Computed values

Task: estimate the r²SCAN+D3(BJ) result for oxygen difluoride (Pnma) (remark: doubtful).
Answer: average nearest-neighbour interatomic distance 1.417 Å, shortest O–X distance (X in the first shell) 1.416 Å and longest O–X distance (X = first-shell neighbor) 1.418 Å

Q: What does DFT-r2SCAN give for WRhCoCu (F-43m)?
A: The electronic density of states near the Fermi level (within about 0.2 eV) is 0.614 states/eV per atom, the average band velocity magnitude at EF is 2.507 10⁵ m/s, the spin polarization near the Fermi level is 69.78 % and the maximum atom-resolved spin moment is 1.352 μ_B.